First-principles data

compound  symmetry  case  theory  result
titanium monosilicide  Cmcm, #63  -  r2SCAN  λe-ph 0.152; electron MFP at 300 K 15.21 nm
TaPtS3Se  Pm, #6  -  rev-vdW-DF2  density of electronic states g(E) within roughly 0.4 eV on either side of the Fermi level 0.396 states/eV per atom
LaLiBi2  P4/nmm, #129  -  PBEsol  mean atomic volume 27 Å3/atom
Pd2Ni4ZnCd5  I4/mmm, #139  under an applied pressure of 1.5 GPa  PBEsol  mean atomic volume 14 Å3/atom
Ga5P2As2Sb  R3m  on the lattice of In5P2As2Sb  PBEsol  theoretical band gap Eg 0.0 eV
CdAlSbS  R3m, #160  -  AK13  conduction-band effective mass 0.28 m_e
Mn4Al4SiGe3  I4mm, #107  -  PBEsol+DMFT  long-time d-shell moment in the paramagnet (maximum over sites) 2.034 μB; largest unscreened (instantaneous) d-shell local moment 2.632 μB
Ni3Zn  Pm-3m  on the lattice of Ni3Al  MACE-MPA-0 (machine-learned potential)  lowest optical-branch frequency at the BZ center (negative for an imaginary mode) 163.5 cm-1